crystal & space group & system & method & remark & ΔE_f [eV] \\
\hline
MoW6N7 & No. 8 & neutral vacant W site (site 3 of 6), 42-atom simulation cell, with respect to the elemental phases & SevenNet-0 (machine-learned potential) & - & -0.48 \\
Nb3CP2 & No. 155 & neutral O at an interstitial site, 24-atom simulation cell, with respect to the elemental phases & DFT (r2SCAN) & doubtful: it includes the strain energy of another functional's geometry & -2.33 \\
SnSi4C5 & R3m & neutral C vacancy (site 5 of 5), 40-atom cell, from the pure elements & SevenNet-0 (machine-learned potential) & - & 2.10 \\
half-Heusler BiCoZr & - & neutral vacant Bi site, 24-atom simulation cell, with respect to the elemental phases & DFT (r2SCAN) & - & 5.03 \\
ordered Ge0.25Si0.75O2 & No. 65 & neutral vacant O site (site 2 of 3), 24-atom simulation cell, with respect to the elemental phases & MACE-MPA-0 (machine-learned potential) & - & 5.81 \\
CuO & P42/mmc & neutral N interstitial, 32-atom cell, Cu-rich & DFT-PBEsol & - & 2.66 \\
Se & No. 152 & neutral H at an interstitial site, 27-atom simulation cell, with respect to the elemental phases & PBE+D4 & doubtful: it includes the strain energy of another functional's geometry & 1.10 \\
TiTa2NbC4 & R3m & neutral Ta vacancy (site 2 of 2), 32-atom cell, from the pure elements & DFT (r2SCAN) & - & 4.20 \\
chalcopyrite AgGaS2 & I-42d & neutral Ag vacancy, 32-atom cell, from the pure elements & DFT (LDA) & doubtful: it includes the strain energy of another functional's geometry & 1.27 \\
ordered Sb2S1.5Se1.5 & No. 6 & neutral vacant S site (site 2 of 6), 40-atom simulation cell, with respect to the elemental phases & DFT (LDA) & doubtful & 1.73 \\
ordered Ge0.5Si0.5O2 & No. 82 & neutral vacant Si site, 30-atom simulation cell, with respect to the elemental phases & DFT (LDA) & doubtful: it includes the strain energy of another functional's geometry & 12.38 \\
SnAl2Zn3O8 & No. 8 & neutral H at an interstitial site, 28-atom simulation cell, with respect to the elemental phases & DFT (LDA) & doubtful: it includes the strain energy of another functional's geometry & 1.07 \\
TaTiCN & No. 160 & neutral N-on-C antisite defect, 28-atom simulation cell, with respect to the elemental phases & PET-OMat-S (machine-learned potential) & - & -1.08 \\
ordered Ga0.8Al0.2As & No. 8 & neutral vacant As site (site 3 of 5), 30-atom simulation cell, with respect to the elemental phases & SevenNet-l3i5 (machine-learned potential) & - & 3.16 \\
PbSi3O8 & No. 5 & neutral vacant O site (site 4 of 4), 24-atom simulation cell, with respect to the elemental phases & SevenNet-0 (machine-learned potential) & - & 2.27 \\
NbZr3C4 & No. 166 & neutral C self-interstitial, 32-atom simulation cell, with respect to the elemental phases & PET-OMat-S (machine-learned potential) & - & 3.73 \\
Ga3InTe2Se2 & No. 156 & neutral Ga self-interstitial, 32-atom simulation cell, with respect to the elemental phases & r2SCAN+D3(BJ)-ATM & doubtful: it includes the strain energy of another functional's geometry & 1.80 \\
wurtzite ZnO & No. 186 & neutral vacant Zn site, Zn-rich environment, 36 atoms per supercell & PET-OMat-S (machine-learned potential) & - & 5.27 \\
benitoite-type TiBaSi3O9 & - & neutral Ba self-interstitial, 28-atom simulation cell, with respect to the elemental phases & DFT (r2SCAN) & doubtful: the run may have ended in a false, metastable or unconverged electronic or spin state & 0.11 \\
MoWGe2Si2 & No. 12 & neutral W-on-Mo antisite defect, 36-atom simulation cell, with respect to the elemental phases & DFT-PBEsol & - & 0.53 \\
Ge3SiO8 & Immm & neutral Ge vacancy (site 2 of 2), 36-atom cell, from the pure elements & MACE-MPA-0 (machine-learned potential) & - & 10.58 \\
Ru5Si3 & Pbam & neutral Ru vacancy (next to 8 Ru and 6 Si), 32-atom cell, Si-rich & DFT (r2SCAN) & - & 1.33 \\
Pb5S2Se3 & C2/m & neutral Pb-on-Se antisite (site 1 of 2), 30-atom cell, from the pure elements & MACE-MPA-0 (machine-learned potential) & - & 2.46 \\
WMoN2 & P3m1 & neutral Mo vacancy (site 1 of 2), 32-atom cell, from the pure elements & DFT-PBEsol & doubtful: it includes the strain energy of another functional's geometry & 0.86 \\
BN & No. 36 & neutral B self-interstitial, in-plane strain: +1% biaxial, plane: (11-20), cell size: 32 atoms, μ_N at the N-rich limit & PET-OMat-S (machine-learned potential) & - & 12.02 \\
AlIn2AsSb2 & No. 156 & neutral H at an interstitial site, biaxial ε_∥ = +2%, (0001) plane in the ordered lattice's basis, cell size 24 atoms, μ_i at pure-element values & PET-OMat-S (machine-learned potential) & - & 0.84 \\
Al6VZr & No. 123 & neutral vacant Zr site, 32-atom simulation cell, with respect to the elemental phases & DFT-PBE & doubtful: it includes the strain energy of another functional's geometry & 1.66 \\
C15 ZrZn2 & Fd-3m & neutral Zn-on-Zr antisite, 24-atom cell, Zr-rich & DFT (r2SCAN) & - & 1.02 \\
NbHfCN & No. 156 & neutral vacant Nb site, 36-atom simulation cell, with respect to the elemental phases & SevenNet-0 (machine-learned potential) & - & 3.15 \\
Ta2NbWAl12 & Pmmm & neutral W-on-Ta antisite, 32-atom cell, from the pure elements & DFT (r2SCAN) & doubtful: it includes the strain energy of another functional's geometry & 0.98 \\
ThAl2 & P6/mmm & neutral Al vacancy, 36-atom cell, Al-rich & DFT (r2SCAN) & - & 2.02 \\
GaLaMg & No. 157 & neutral vacant Mg site, 27-atom simulation cell, with respect to the elemental phases & DFT (r2SCAN) & - & 1.48 \\